| compound | symmetry | system | theory | remark | E_vac − E_F [eV] | expt. |
|---|---|---|---|---|---|---|
| TiNbO4(100) surface | #119 | 3.9 Å film | DFT-PBEsol | - | 3.98 | - |
| CdSe | Fm-3m | (110) surface, 9.9 Å film | DFT-r2SCAN | - | 5.04 | - |
| B27 TiSi(010) surface | - | 5.4 Å film | RPBE | - | 3.97 | - |
| GaBi | - | (110) film, about 11 Å thick, with P for the outermost Bi | DFT-r2SCAN | doubtful | 4.72 | - |
| Ta2NbC3(010) surface | #71 | 4.5 Å film | DFT (LDA) | - | 3.58 | - |
| MoPb2 | P6222 | (0001) surface, 7.6 Å film | DFT-r2SCAN | - | 4.18 | - |
| NbVN2 | P3m1 | (11-20) surface, 4.7 Å film | WC | - | 3.47 | - |
| CoNiGeSi3 | - | (11-20) film, about 8 Å thick | DFT-PBE | - | 4.87 | - |
| NbPt2Al3(110) surface | #26 | 3.7 Å film | DFT-PBEsol | - | 4.21 | - |
| ZrSiC2(11-20) surface | #186 | 5.0 Å film | DFT-PBE | - | 3.52 | - |
| TiGeSi(010) surface | #43 | 8.5 Å film | DFT-PBE | - | 3.60 | - |
| Ti3Pb(0001) surface | #194 | 7.1 Å film | DFT (LDA) | - | 4.04 | - |
| ZrTa2C3(001) surface | #71 | 19.3 Å film | vdW-DF-cx | - | 4.13 | - |
| α-TiCl3 | - | 2D sheet, 1 layer | PBE+D3(BJ) | - | 5.20 | - |
| ordered W0.5Mo0.5Te2 | - | Te-site P (site 2 of 4) in a sheet, 12.5% P | DFT-PBEsol | doubtful | 4.70 | - |
| Au | Fm-3m | (001) surface, 4.1 Å film | optB88-vdW | - | 5.61 | work function 5.47 eV (fcc, single crystal, (001) face) |
| ScCuSi | - | (10-10) thin film, about 11 Å thick (on the ordered crystal's own axes), with Cd for the outermost Sc | r²SCAN+D3(BJ) | - | 4.47 | - |
| L21 TiFe2Sn(110) surface | - | 4.2 Å film | DFT-PBE | doubtful | 4.12 | - |
| Ni3Sn4(001) surface | #12 | 10.0 Å film | DFT-PBEsol | - | 4.37 | - |
| Ti2BC(100) surface | #11 | 8.7 Å film | DFT-r2SCAN | - | 3.11 | - |
| CdNiSe2(11-20) surface | #160 | 8.2 Å film | DFT-PBEsol | - | 5.10 | - |
| Hf3GeSe6S2 | - | 2D sheet | DFT-PBE | - | 5.94 | - |
| alpha-ZrSi(001) surface | #62 | 7.9 Å film | DFT (LDA) | - | 4.12 | - |
| FeB-type HfSi(100) surface | #62 | 10.3 Å film | DFT-PBE | - | 2.80 | - |